First-principles data

PBEsol ΔSCF on r2SCAN+rVV10 geometries run on hydroxylated monoclinic HfO2(-111), with 2.3 terminal OH and 2.3 bridging OH per nm², F atom (bonded to B, and to Hf of the surface; one of 2 alike) of intact adsorbed BF3, coverage 0.76 per nm² (remark: its lab check passed, but had no case like this) finished: binding energy Eb of the fluorine 1s level with respect to the vacuum level of the surface without adsorbates (calibrated to one measured line) = 691.55 eV